Task: estimate the phonons alone in r2SCAN, at 300 K result for L12 HfAl3 (Pm-3m).
Answer: r2SCAN electron mean free path at room temperature 11.3 nm